Al0.75Sc0.25N (wurtzite), O content 6.25% of anion sites, compensating cation vacancies 2.08% of cation sites, ε = +2% (biaxial), (0001) film, Al35Sc12N45O3 SQS supercell, collective wurtzite-to-wurtzite inversion via the layered-hexagonal geometry by r²SCAN+rVV10 → c-axis spontaneous polarization, half the polarization change on switching 101.0 μC/cm2, mean anion shift relative to the cation sublattice 0.963 Å, path-averaged Z* per anion -3.00 e